Simulation summary

C16H20INO2 (P-1, #2)
functional: r2SCAN+rVV10
average Bader charge of C: 0.12 e
average Bader charge of H: 0.12 e
average Bader charge of O: -1.18 e
average Bader charge of N: -1.32 e
average Bader charge of I: -0.71 e

CoNiSn6 (C2/m, #12)
functional: r²SCAN
hyperbolic spectral bandwidth Δ(ħω): 0.00 eV
mean imaginary dielectric constant ε₂ due to interband transitions at wavelengths of 800 to 2500 nm: 69

RbNa3Ca4Br12 (Im-3)
functional: r2SCAN+rVV10
energy above the hull (EAH): 27 meV atom⁻¹
crystal binding energy relative to isolated atoms: 3.65 eV per atom
density: 3.35 g/cm3

Ga4Bi3As (P-43m)
functional: r2SCAN+rVV10
abs. cross section per particle volume (small sphere in water, 400–700 nm): 9.1 μm²/μm³
abs. cross section per particle volume (small sphere in water, 700–1350 nm): 4.3 μm²/μm³

C16H20Br4CdN6O8 (P-1, #2)
functional: r2SCAN+rVV10
Cd–O nearest-neighbor distance: 2.31 Å

Rb2NaUS4 (P2/m, #10)
functional: r2SCAN+rVV10 shifted to the HSE06 gap
refractive index n for 589 nm light polarised at 52° to the c axis: 2.08
real part of the refractive index for E ∥ b at 589 nm: 2.30
principal refractive index at 589 nm (34° from a): 2.39

K3PuSi2O7 (Cmcm, #63)
functional: r2SCAN+U
on-site magnetic moment m_Pu: 4.43 Bohr magnetons

BaY2Se4 (Pnma, #62)
functional: r2SCAN+rVV10
hole eff. mass (a direction): 0.35 mₑ
hole mass parallel to the c-axis: 1.4 mₑ
hole effective mass along the b axis: 2.1 mₑ

La2NiAlO6 (C2/m, #12)
functional: HSE
calculated bandgap energy: 2.01 eV

BaYAuSeS2 (Cmcm, #63)
functional: r2SCAN+rVV10
EFG Vzz (Ba): -2.81 ×10²¹ V/m²
EFG asymmetry parameter η at the Ba site: 0.72
size of the Ba NMR quadrupolar coupling CQ: 16.0 MHz
highest ν_NQR(Ba): 8.68 MHz
EFG Vzz (Y): 3.31 ×10²¹ V/m²
EFG asymmetry parameter η at the Y site: 0.00

Y6Ge2SiTe3 (C2/m, #12)
functional: r2SCAN+rVV10
interband part of Im ε(ω) at a photon energy of 0.5 eV: 8.6
interband part of Im ε(ω) at a photon energy of 0.75 eV: 10
interband part of Im ε(ω) at a photon energy of 1 eV: 12
interband part of Im ε(ω) at a photon energy of 1.25 eV: 14
interband part of Im ε(ω) at a photon energy of 1.5 eV: 14
interband part of Im ε(ω) at a photon energy of 2 eV: 11

Cs3KNa2As2 (P3m1)
functional: HSE
calculated smallest valence-to-conduction band separation at the same k-point: 0.91 eV
bandgap calculated with spin–orbit coupling (SOC): 0.84 eV

Y5Cu2Te (I4/mcm, #140)
functional: r²SCAN
hyperbolic spectral bandwidth Δ(ħω): 0.00 eV
mean imaginary dielectric constant ε₂ due to interband transitions at wavelengths of 800 to 2500 nm: 37

Ba2Pt2Ag (Immm, #71)
functional: r²SCAN
unscreened plasma energy of the conduction electrons: 3.42 eV
smallest eigenvalue of the unscreened plasma frequency tensor: 2.15 eV
energy of the lowest-lying plasmon: 19.78 eV
solar absorptance αs (opaque): 54 %
VLT (10 nm film): 35 %
hyperbolic spectral bandwidth Δ(ħω): 0.00 eV

LiAg2Bi3S6 (C2/m, #12)
functional: r²SCAN
hole effective mass along the b axis: 0.30 mₑ
hole effective mass at 2° from the c axis: 0.40 mₑ
hole effective mass at 2° from the normal to the bc plane: 5.0 mₑ

CrFeB (Ima2, #46)
functional: r²SCAN
EFG Vzz (Cr): 2.01 ×10²¹ V/m²
EFG asymmetry parameter η at the Cr site: 0.44
size of the Cr NMR quadrupolar coupling CQ: 7.28 MHz
highest ν_NQR(Cr): 3.76 MHz
EFG Vzz (Fe): -2.54 ×10²¹ V/m²
EFG asymmetry parameter η at the Fe site: 0.17

LiNbFeSi (F-43m, #216)
functional: r2SCAN shifted to the HSE06 gap
n(0): 4.56
clamped-ion dielectric permittivity ε(∞): 20.8
refractive index at 589 nm: 6.32
lowest photon energy with direct absorption coefficient α_dir ≥ 1 μm⁻¹: 1.93 eV
calculated optical absorption onset relative to Eg: 0.86 eV
lowest photon energy with direct absorption coefficient α_dir ≥ 10 μm⁻¹: 2.29 eV

Sr2FeIr2 (Immm, #71)
functional: r2SCAN + SOC
MAE/V: 2.90 MJ/m³
magnetocrystalline anisotropy (MCA): 2.0 meV per magnetic atom

C18H16Cl2 (P-1, #2)
functional: r2SCAN+rVV10
energy offset between the first and second valence bands: 0.34 eV

Cu2Cd3P10 (R3m)
functional: r²SCAN
volume: 19.3 Å³ per atom

HeSiO2 (R-3c)
functional: HSE
calculated smallest valence-to-conduction band separation at the same k-point: 8.81 eV
bandgap calculated with spin–orbit coupling (SOC): 8.80 eV

LaRh2Al2 (P4/nmm, #129)
functional: r²SCAN
3p-projected electron count per Al site in the occupied bands: 1.9
DOS-weighted average of E − EF over occupied Al 3p states: -2.96 eV

Ti2IrPdAl2 (P-6m2, #187)
functional: r²SCAN
abs. cross section per particle volume (small sphere in water, 400–700 nm): 16 μm²/μm³
abs. cross section per particle volume (small sphere in water, 700–1350 nm): 5.0 μm²/μm³

YMgPd4 (F-43m, #216)
functional: r²SCAN
unscreened plasma energy of the conduction electrons: 4.17 eV
energy of the lowest-lying plasmon: 8.55 eV
Q_LSP (−ε′/ε″) at 633 nm: 0.25
solar absorptance αs (opaque): 37 %
VLT (10 nm film): 24 %
mean imaginary dielectric constant ε₂ due to interband transitions at wavelengths of 800 to 2500 nm: 48